DFT results

PET-MAD-S 1.6 (machine-learned potential) gives MoGe [P6/mmm] a ΔE_f of -0.06 eV per atom.
GGA-PBEsol predicts that the (001) surface of CaI2 [Pnnm] (11.4 Å film) has a surface energy per unit area of 0.29 J/m2.
revPBE gives the MoPt2-type Pt2V(010) surface (5.7 Å thick film) a DOS within ~0.2 eV of E_F of 1.466 states/eV per atom.
GGA-PBEsol gives a neutral beryllium vacancy (site 4 of 5) in Be5O4S [R3m] (periodic cell with 40 atoms) (remark: doubtful: the moment doesn't fit the electron count, so bands are partly filled on this k-mesh) a M_tot per cell of 0.502 Bohr magnetons and a maximum site-projected spin moment of 0.085 Bohr magnetons.
PBE+D3(BJ) gives TiS2 [P-3m1] a lattice constant a of 3.355 angstrom, a lattice parameter c of 5.503 angstrom, a ρ of 3.467 g/cm3, a mean nearest-neighbour (NN) spacing of 2.408 angstrom and an average distance d_avg from Ti to the 6 nearest atoms of 2.408 angstrom. Experiment gives TiS2 (P-3m1) a = 3.408, c = 5.7 Å (hexagonal) and a density of 3.22 g/cm³ (293 K).
GGA-PBEsol predicts that a neutral gallium vacancy in GaReBe4 [F-43m] (24-atom cell, chemical potentials of the pure elements) has a formation energy E_f of 2.08 eV.
GGA-PBE predicts that a neutral arsenic vacancy (site 1 of 4) in AlGa3As4 [P3m1] (32-atom cell, chemical potentials of the pure elements) (remark: doubtful) has a formation energy E_f of 3.58 eV.
HSEsol gives the (010) surface of Na2Ag3Cl5 [C2/m] (7.9 Å film) a calculated E_g of 3.37 eV.
PET-OMat-S (machine-learned potential) predicts that MoTi3N2 [Imm2] has a bulk modulus of 179 GPa.
PET-OMat-S (machine-learned potential) gives CoMnVTi [P4mm] a softest optical mode frequency at q = 0 (negative if unstable) of 153.1 cm-1.
GGA-PBEsol predicts that N substituting for C (next to 5 Al) in Al4Hf2C5 [C2/m] (1 in 15) has a lattice constant a of 5.713 angstrom, a b-axis lattice constant of 3.299 angstrom, a lattice parameter c of 13.68 angstrom, an average of the 5 shortest interatomic distances from the doping site of 2.048 angstrom and a relative variation of the volume per atom of -0.860 %.
HSE06@PBE predicts that a 2D sheet of Bi3SbTe6 [Pm] (1 ML) has an EA of 4.10 eV.
GGA-PBE predicts that a (100) slab of argutite (germanium dioxide) (8.9 Å thick film) has a surface energy per unit area of 0.80 J/m2.
r²SCAN predicts that a carbon dopant on a boron site in AlB2-type zirconium diboride (substituted fraction x = 1/16) has a DOS within ~0.4 eV of E_F of 0.138 states/eV per atom.
GGA-PBE predicts that a neutral Be vacancy in BeTa2 [I4/mcm] (24-atom cell) has a DOS within ~0.4 eV of E_F of 0.785 states/eV per atom.
PET-OMat-S (machine-learned potential) predicts that GaTaP [P-62m] has a ΔE_f of -0.22 eV per atom.